Calculated properties

[CCSD(T)//ωB97X-D3(BJ)] gas-phase dissociation C6H5F → C6H4F (SMILES Fc1[c]cccc1) + H, parent molecule: fluorobenzene (remark: not checked against measurements): 0 K bond dissociation energy = 4.91 eV